The reaction SiMe3(NMe2) → SiMe3* + NMe2* (opening one of the surface's Si-O bonds; SiMe3(NMe2) = (dimethylamino)trimethylsilane) on Cl-terminated α-cristobalite SiO2(101) (4.9 Cl/nm²) (1.63 nm² cell, gas at 10 Pa) was studied in transition-state theory on HSE06-D3(BJ)//r²SCAN+rVV10 (remark: r2SCAN+rVV10 missed its lab check on sticking probabilities; with estimated vibrations), where its log10 of the rate constant of the reaction from the adsorbed state in s⁻¹ (250 °C) equals -18.9.
Within transition-state theory on rev-vdW-DF2//r²SCAN+rVV10, the reaction [C6H6N]* + Hf(MeCp)2Me(OMe) → Me* + [C6H6N]Hf(MeCp)2(OMe)* (Hf(MeCp)2Me(OMe) = methoxo(methyl)bis(methylcyclopentadienyl)hafnium) at a full inhibitor layer of aniline (bound by aniline → C6H6N* + ½ H2; 1.9 per nm²) on bare Ru(0001) (1.57 nm² cell, gas at 10 Pa) (remark: not checked against measurements; with estimated vibrations) is found to have a log10 of the rate constant of the reaction from the adsorbed state in s⁻¹ (250 °C) of 5.8.
The reaction O-H* + Mo(MeCp)(CO)2(NO) → O-Mo(CO)2(NO)* + MeCpH (Mo(MeCp)(CO)2(NO) = dicarbonyl(methylcyclopentadienyl)(nitrosyl)molybdenum) at a full inhibitor layer of bis(dimethylamino)dimethylsilane (bound by SiMe2(NMe2)2 + H* → SiC4H12N* + C2H7N; 1.8 per nm²) on amorphous Al2O3 with 7.2 OH per nm² (1.11 nm² cell, gas at 10 Pa) was studied in transition-state theory on HSE06-D3(BJ)//r²SCAN+rVV10 (remark: not checked against measurements; an unconfirmed saddle; one patch of a glass that a learned potential made; the slab has a lower form; with estimated vibrations), where its log10 of the rate constant of the reaction from the adsorbed state in s⁻¹ (250 °C) equals -10.2.
The reaction [C5H9O2]* + Ru(EtCp)2 → EtCp* + [C5H9O2]Ru(EtCp)* (Ru(EtCp)2 = bis(ethylcyclopentadienyl)ruthenium) at a full inhibitor layer of pivalic acid (bound by tBuCOOH → C5H9O2* + ½ H2; 3.9 per nm²) on bare TiN(100) (1.78 nm² cell, gas at 10 Pa) was studied in transition-state theory on rev-vdW-DF2//r²SCAN+rVV10 (remark: not checked against measurements; from a constrained structure, not a true saddle; its electronic state is in doubt; the reference layer relaxed to a lower form; with estimated vibrations), where its log10 of the rate constant of the reaction from the adsorbed state in s⁻¹ (250 °C) equals -86.3.
Within transition-state theory on rev-vdW-DF2//r²SCAN+rVV10, the reaction [C2H3O2]H* + Ru(EtCp)2 → [C2H3O2]Ru(EtCp)* + EtCpH (Ru(EtCp)2 = bis(ethylcyclopentadienyl)ruthenium) at a full inhibitor layer of acetic acid (bound by AcOH + OH* → C2H3O2* + H2O; 3.9 per nm²), less one molecule per cell, on a-Ta2O5 slab with 4.7 surface OH per nm² (1.27 nm² cell, gas at 10 Pa) (remark: not checked against measurements; from a constrained structure, not a true saddle; one patch of a glass that a learned potential made; the slab has a lower form; with estimated vibrations) is found to have a log10 of the rate constant of the reaction from the adsorbed state in s⁻¹ (250 °C) of -8.9.
The reaction C3H9OSi* + H2 → C3H10OSi + H* at a full inhibitor layer of (dimethylamino)trimethylsilane (bound by SiMe3(NMe2) + H* → SiC3H9* + C2H7N; 2.7 per nm²) on amorphous WO3 with 4.1 OH per nm² (a model of tungsten's native oxide) (1.46 nm² cell, gas at 10 Pa) was studied in transition-state theory on rev-vdW-DF2//r²SCAN+rVV10 (remark: r2SCAN+rVV10 missed its lab check on layers' densities and losses; one patch of a glass that a learned potential made; with estimated vibrations), where its log10 of the rate constant of the reaction from the adsorbed state in s⁻¹ (250 °C) equals -11.9.
The reaction MoCp2H2 → C10H11Mo* + H* (by C-H scission, with further changes of bonds; MoCp2H2 = bis(cyclopentadienyl)dihydridomolybdenum) on pristine C54-TiSi2(001) (1.57 nm² cell, gas at 10 Pa) was studied in transition-state theory on rev-vdW-DF2//r²SCAN+rVV10 (remark: this method missed its lab check on sticking probabilities; a higher saddle may lie on the way; the adsorbed molecule has a nearly broken bond; the slab has a lower form; with estimated vibrations), where its log10 of the rate constant of the reaction from the adsorbed state in s⁻¹ (250 °C) equals 10.7.
Within transition-state theory on optB88-vdW//r²SCAN+rVV10, the reaction [C5H9O2]* + Ru(tmm)(CO)3 → [C5H9O2]Ru(tmm)(CO)2* + CO (Ru(tmm)(CO)3 = tricarbonyl(trimethylenemethane)ruthenium) at a full inhibitor layer of pivalic acid (bound by tBuCOOH → C5H9O2* + ½ H2; 3.4 per nm²) on bare Cu(111) (1.48 nm² cell, gas at 10 Pa) (remark: not checked against measurements; a higher saddle may lie on the way; an unconfirmed saddle; with estimated vibrations) is found to have a log10 of the rate constant of the reaction from the adsorbed state in s⁻¹ (250 °C) of -13.6.
The reaction [C4H11N]* + HfCl4 → [C4H11N]·HfCl4 at a full inhibitor layer of butylamine (bound by BuNH2 → C4H11N*; 1.7 per nm²), less one molecule per cell, on amorphous Si3N4, surface groups: 4.3 NH2/nm² + 4.3 NH/nm² (1.16 nm² cell, gas at 10 Pa) was studied in transition-state theory on ωB97M-V//r²SCAN+rVV10 (remark: not checked against measurements; its edge-sharing tetrahedra may be unusually reactive; one patch of a glass that a learned potential made; the reference layer relaxed to a lower form; the slab has a lower form; with estimated vibrations), where its log10 of the rate constant of the reaction from the adsorbed state in s⁻¹ (250 °C) equals -9.8.
Within transition-state theory on optB88-vdW//r²SCAN+rVV10, the reaction Hthd → thd* + H* (by O-H scission; Hthd = 2,2,6,6-tetramethyl-3,5-heptanedione (enol)) on a-HfO2 slab with 6.7 surface OH per nm² (2.39 nm² cell, gas at 10 Pa) (remark: r2SCAN+rVV10 missed its lab check on sticking probabilities; a lower path may exist; an unconfirmed saddle; one patch of a glass that a learned potential made; other bonds change too; with estimated vibrations) is found to have a log10 of the rate constant of the reaction from the adsorbed state in s⁻¹ (250 °C) of 12.8.
Within transition-state theory on rev-vdW-DF2//r²SCAN+rVV10, the reaction MoOCl4 → MoOCl3* + Cl* on amorphous TiO2 with 4.1 OH per nm² (1.46 nm² cell, gas at 10 Pa) (remark: this method missed its lab check on sticking probabilities; a lower path may exist; one patch of a glass that a learned potential made) is found to have a log10 of the rate constant of the reaction from the adsorbed state in s⁻¹ (250 °C) of 7.0.
Within transition-state theory on HSE06-D3(BJ)//r²SCAN+rVV10, the reaction [C6H6N]* + HfCl4 → Cl* + [C6H6N]HfCl3 at a full inhibitor layer of aniline (bound by aniline + OH* → C6H6N* + H2O; 4.2 per nm²), less one molecule per cell, on Cu2O(100) with 5.6 bridging OH per nm² (a model of copper's native oxide) (1.43 nm² cell, gas at 10 Pa) (remark: not checked against measurements; a surface atom is drawn up, over an unknown barrier; from a constrained structure, not a true saddle; the products lie above the transition state; with estimated vibrations) is found to have a log10 of the rate constant of the reaction from the adsorbed state in s⁻¹ (250 °C) of 4.2.
The reaction [CH2O]* + Ru(EtCp)2 → EtCp* + [CH2O]Ru(EtCp)* (Ru(EtCp)2 = bis(ethylcyclopentadienyl)ruthenium) at a full inhibitor layer of trimethoxy(propyl)silane (bound by Si(nPr)(OMe)3 → SiC5H13O2* + CH2O* + ½ H2; 2.0 per nm²) on W(110) (clean surface) (1.48 nm² cell, gas at 10 Pa) was studied in transition-state theory on optB88-vdW//r²SCAN+rVV10 (remark: not checked against measurements; from a constrained structure, not a true saddle; with estimated vibrations), where its log10 of the rate constant of the reaction from the adsorbed state in s⁻¹ (250 °C) equals -40.8.
Within transition-state theory on rev-vdW-DF2//r²SCAN+rVV10, the reaction SiMe3(NHSiMe3) → hmds* + H* (by N-H scission; SiMe3(NHSiMe3) = hexamethyldisilazane) on Mo(110) (clean surface) (1.12 nm² cell, gas at 10 Pa) (remark: this method missed its lab check on sticking probabilities; with estimated vibrations) is found to have a log10 of the rate constant of the reaction from the adsorbed state in s⁻¹ (250 °C) of 7.2.
The reaction HfCl4 → HfCl3* + Cl* at a full inhibitor layer of butanethiol (bound by BuSH → C4H9S* + H*; 4.4 per nm²) on clean NiSi(010) (Pnma setting, b the shortest axis) (1.13 nm² cell, gas at 10 Pa) was studied in transition-state theory on optB88-vdW//r²SCAN+rVV10 (remark: not checked against measurements; from a constrained structure, not a true saddle; the slab has a lower form; with estimated vibrations), where its log10 of the rate constant of the reaction from the adsorbed state in s⁻¹ (250 °C) equals 1.8.
Within transition-state theory on optB88-vdW//r²SCAN+rVV10, the reaction SiHCl3 → SiHCl2* + Cl* (opening one of the surface's Si-Si bonds) on Cl-terminated Si(100)-(2×1), one Cl per surface dimer atom (1.18 nm² cell, gas at 10 Pa) (remark: r2SCAN+rVV10 missed its lab check on sticking probabilities; a higher saddle may lie on the way; an unconfirmed saddle; with estimated vibrations) is found to have a log10 of the rate constant of the reaction from the adsorbed state in s⁻¹ (250 °C) of -18.8.
The reaction O-H* + HfCl4 → O-HfCl3* + HCl at a full inhibitor layer of butanethiol (bound by BuSH + OH* → C4H9S* + H2O; 5.2 per nm²) on amorphous InGaZnO4 with 6.9 OH per nm² (1.16 nm² cell, gas at 10 Pa) was studied in transition-state theory on rev-vdW-DF2//r²SCAN+rVV10 (remark: not checked against measurements; a higher saddle may lie on the way; from a constrained structure, not a true saddle; one patch of a glass that a learned potential made; the slab has a lower form; the true top may be higher; with estimated vibrations), where its log10 of the rate constant of the reaction from the adsorbed state in s⁻¹ (250 °C) equals 3.2.
Within transition-state theory on ωB97M-V//r²SCAN+rVV10, the reaction O-H* + Ru(PhEt)(Et-chd) → O-Ru(PhEt)(Et-chd·H)* (Ru(PhEt)(Et-chd) = (1-ethyl-1,4-cyclohexadiene)(ethylbenzene)ruthenium) on hydroxylated m-ZrO2(-111) with 4.5 bridging OH/nm² (1.33 nm² cell, gas at 10 Pa) (remark: r2SCAN+rVV10 missed its lab check on sticking probabilities; a lower path may exist; with estimated vibrations) is found to have a log10 of the rate constant of the reaction from the adsorbed state in s⁻¹ (250 °C) of -1.8.
The reaction hexyne → C6H10* (in which its C bonds to the surface's O; hexyne = 3-hexyne) on amorphous MoO3 with 4.1 OH per nm² (a model of molybdenum's native oxide) (1.46 nm² cell, gas at 10 Pa) was studied in transition-state theory on rev-vdW-DF2//r²SCAN+rVV10 (remark: this method missed its lab check on sticking probabilities; one patch of a glass that a learned potential made; the path was followed in a higher electronic state; with estimated vibrations), where its log10 of the rate constant of the reaction from the adsorbed state in s⁻¹ (250 °C) equals 3.0.
Within transition-state theory on rev-vdW-DF2//r²SCAN+rVV10, the reaction Ru(tmm)(CO)3 → C7H5O3Ru* + H* (by C-H scission, and then H2O leaves to the gas; Ru(tmm)(CO)3 = tricarbonyl(trimethylenemethane)ruthenium) at a full inhibitor layer of acetylacetone (enol) (bound by Hacac + OH* → C5H7O2* + H2O; 2.8 per nm²) on wurtzite CoO(0001) with 5.7 bridging OH per nm² (a model of cobalt's native oxide) (1.40 nm² cell, gas at 10 Pa) (remark: not checked against measurements; this method nearly closes the oxide's gap; with estimated vibrations) is found to have a log10 of the rate constant of the reaction from the adsorbed state in s⁻¹ (250 °C) of -6.7.